[r²SCAN+rVV10] short-circuited asymmetric capacitor of tetragonal PbTiO₃ (001) (P4mm) on SrRuO₃(001) with SrO termination, topped by Au(001), 17 cation planes terminated by TiO₂, cubic perovskite SrRuO₃ and fcc Au electrodes strained to the film, abrupt, single domain, P pointing away from the top electrode, planes numbered from the top electrode (remark: not checked against measurements; the top electrode is strained by up to 5.7%): DOS at the Fermi level in cation layer 13 = 0.045 per eV per cation, DOS at the Fermi level in cation layer 14 = 0.0020 per eV per cation, DOS at the Fermi level in cation layer 15 = 0.27 per eV per cation, DOS at the Fermi level in cation layer 16 = 0.0038 per eV per cation, DOS at the Fermi level in cation layer 17 = 0.19 per eV per cation
[r²SCAN+rVV10] a shorted capacitor of tetragonal (P4mm) PbTiO3 (001) between Al(001) electrodes, 16 cation planes thick, ending in TiO2 below and PbO above, fcc Al strained to fit the film, abrupt single-domain model, polarized toward the top interface, planes counted from the interface that the polarization points away from (remark: not checked against measurements): DOS at the Fermi level in cation layer 13 = 0.0026 per eV per cation, DOS at the Fermi level in cation layer 14 = 0.0079 per eV per cation, DOS at the Fermi level in cation layer 15 = 0.062 per eV per cation, DOS at the Fermi level in cation layer 16 = 0.28 per eV per cation